Hf2ZrTiO8 (I-42m), +2% uniaxial strain along [110] by revTPSS (remark: doubtful) => average electron effective mass 2.46 m₀
CdSc₄Te₇ (P3̄m1) by LDA (remark: doubtful: the gap is so narrow that the bands may be inverted) => reciprocal of the direction-averaged inverse hole effective mass 0.258 m₀
ordered Zr₀.₅Ti₀.₅Si (Cmmm) by PW91 (remark: doubtful: it includes the strain energy of another functional's geometry) => formation energy per atom -0.49 eV/atom
ScLaBiFeO₆ (R3), +1.5% uniaxial strain along [0001] by PBE (remark: not the ground state) => magnetization M 0.50 Bohr magnetons per atom